DFT results

- 4H-SiC, point defect Te_C, 4H polytype, quasi-cubic (k) C site, charge +2, no free-carrier scattering, averaged over directions: HSE06 (partly with r2SCAN force constants) + T-matrix and Boltzmann transport (remark: the same calculation in r2SCAN missed its lab check on dopants that give free carriers; the defect's scattering is probably a little low; rough, as it's largely extrapolated to long waves; from a small supercell, whose images affect the defect strongly) lattice thermal conductivity at room temperature for a defect concentration of 1 × 10²¹ cm⁻³ 45.3 W m-1 K-1
- bare (110)-oriented tungsten surface, ordered monolayer of the alkyne C6H10 (R-C≡CH → RCC* + ½ H2, R = butyl), 4.72 molecules per nm², 1 per cell: BEEF-vdW on rev-vdW-DF2 geometries (remark: this kind of calculation missed its lab check; such changes were mostly too negative) work-function modification Δϕ due to the coating -1.05 eV
- CH2N/γ-TiAl(110) (Al-terminated): r2SCAN+rVV10//rev-vdW-DF2 (remark: the same calculation in rev-vdW-DF2 missed its lab check; the slab's lower magnetic state isn't used) formation energy E_f with respect to gaseous CH4, NH3 and H2 0.50 eV
- Ca3TlN [Pm-3m], r2SCAN structure: DFT-r2SCAN G/A (ballistic) across (001) 0.335 ×10¹⁵ S/m², G/A (ballistic) across (110) 0.428 ×10¹⁵ S/m², G/A (ballistic) across (111) 0.490 ×10¹⁵ S/m²
- gaseous bis(1-dimethylamino-2-methyl-2-propoxo)germanium (Ge(dmamp)2), O atom (bonded to C and Ge; O-C 1.41 Å, O-Ge 1.88 Å), isolated molecule: r2SCAN ΔSCF on r2SCAN+rVV10 geometries oxygen 1s ionisation energy referred to the vacuum level and calibrated against one measured line 535.57 eV, O 1s CLS relative to O coordinated to 2 H in an isolated H2O molecule -4.33 eV, initial-state O 1s chemical shift referenced to O bonded to 2 H atoms in the free H2O molecule -1.57 eV, final-state component ΔE_final of the O 1s shift from O bonded to 2 H in H2O gas -2.76 eV
- a rearranged form of amorphous Si3N4 with NH2 and NH, after replacing 3.4 NH2 per nm² by Br, 1.16 nm² cell: rev-vdW-DF2//r2SCAN+rVV10 (remark: a rebuilt layer, which a real surface needn't reach; one patch of a glass that a learned potential made) vacuum level shift relative to the unmodified surface, referenced to the electrostatic potential deep in the slab 1.12 eV
- wurtzite Ga0.75Sc0.25N with La on 4.17% of the cation sites, stress-free, one quasi-random Ga34Sc12La2N48 cell, single domain: DFT-PBEsol (remark: not checked against measurements) elastic stiffness C11 264 GPa, elastic stiffness C12 133 GPa, elastic stiffness C13 113 GPa, elastic stiffness C33 234 GPa, elastic stiffness C44 69 GPa
- bare TiN(100), bis(tert-butylimido)bis(dimethylamido)molybdenum adsorbed on a full inhibitor layer of aniline (bound by aniline → C6H6N* + ½ H2; 4.5 per nm²), 1.78 nm² cell, gas at 10 Pa: transition-state theory on optB88-vdW//r2SCAN+rVV10 (remark: not checked against measurements; its electronic state is in doubt; with estimated vibrations) log10(equilibrium coverage) of the molecularly adsorbed species at 250 °C, as a fraction of sites and with reactions neglected -7.6